Simulation summary

Al1 O4 Sr2 [I4/mmm] / HSEsol+SOC / DOS within ~0.2 eV of EF 0.810 states/eV per atom
N5 Ta1 Y4 (110) [I4], 21.1 Å film / hybrid DFT (HSE06) / DOS within ~0.2 eV of EF 0.278 states/eV per atom